According to optB88-vdW, C18H14O2S2 (P-1) has a hole mass (harmonic mean over directions) of 1.257 m_e.

At the DFT (PBEsol) level, Ta4CrFe3 (I4/mmm) (I4/mmm order with 50% unlike pairs) shows a formation energy of -0.2 eV/atom.

According to HSE06 hybrid DFT, LaYO3 (Imma) (-1% biaxial strain in the (100) plane) has a calculated smallest direct gap of 5.393 eV, a hole mass (harmonic mean over directions) of 1.148 m_e, an energy relative to the unstrained cell of 2.939 meV/atom and a mean in-plane stress, positive in tension of -2.889 GPa.

According to DFT (PBEsol), Al3S4 (C2/m) has a volume of 17 Å³/atom.

According to r2SCAN meta-GGA, Ag9Zn (P4/m) has a density of states within about 0.2 eV of the Fermi level of 0.265 states/eV per atom.

At the DFT (PBEsol) level, Cu2PbSe2Te (Imm2) shows a volume of 25 Å³/atom.

At the HSEsol level, PrNiO2 (P4/mmm) shows a calculated band gap of 0.0 eV.

At the HSE06 hybrid DFT level, MnAl2B2 (P4/mbm) shows a net magnetic moment of 0.5 μB/atom.